Calculated properties

* 1T-palladium ditelluride: r²SCAN with spin-orbit coupling r2SCAN Weyl node separation Δk for the nodes nearest E_F 0.00 Å⁻¹
* monoclinic CuSn2As3 (Cc, no. 9): r²SCAN with spin-orbit coupling r2SCAN Weyl node separation Δk for the nodes nearest E_F 0.00 Å⁻¹